Simulation summary

Task: estimate the r2SCAN result for the neutral aluminum vacancy (12-fold site) in ScCoAl5 in P4/mmm (28-atom supercell, elemental reference states).
Answer: E_form 2.01 eV

Task: estimate the r²SCAN+D3(BJ) result for copper on the silver site in AgSe2O5 in P-1 (substitution level 1/4).
Answer: cell spin magnetic moment 0.000 μB and maximum spin magnetic moment on a single atom 0.615 μB

Q: What does PBEsol give for the neutral yttrium vacancy (site 2 of 2) in Y2TeSe in R3m (28-atom supercell, elemental reference states)?
A: The E_form is 1.98 eV.

Task: estimate the PBEsol result for bismuth on the silicon site (site 5 of 7) in Si11C in Pmm2 (substitution level 1/44).
Answer: substitution energy E_sub 1.44 eV

Task: estimate the PBEsol result for In2BNP2 in P3m1.
Answer: DOS near EF (about ±0.4 eV) 0.105 states/eV per atom

Task: estimate the PBEsol result for Hg substituting for Ga in TiCoPdGa in F-43m (1 in 8) (remark: doubtful).
Answer: DOS near EF (about ±0.4 eV) 0.754 states/eV per atom, maximum spin magnetic moment on a single atom 0.881 μB and spin polarization near EF -1.68 %

Task: estimate the PET-OMat-S (machine-learned potential) result for indium on the lead site in PbClBr in Pnma (substitution level 1/8).
Answer: substitution energy E_sub 1.20 eV

Task: estimate the r²SCAN+SOC result for In substituting for Si in La3CuAl3Si2 in P31m (1 in 6).
Answer: DOS near EF (about ±0.4 eV) 0.424 states/eV per atom

Q: What does r2SCAN give for Au3Ag2In3 in C2/m?
A: The DOS near EF (about ±0.4 eV) is 0.294 states/eV per atom.

Task: estimate the r²SCAN+rVV10 result for iridium on the ruthenium site in RuTlF6 in R-3 (substitution level 1/4).
Answer: cell spin magnetic moment 11 μB and maximum spin magnetic moment on a single atom 1.815 μB

Task: estimate the PBEsol result for the (110) surface of Zr5Mo in P4/mmm (4.7 Å thin film).
Answer: WF 4.08 eV

Q: What does LDA give for the (010) surface of InAl4P2As3 in Cm (6.0 Å film)?
A: The valence band maximum below the vacuum level is 5.51 eV.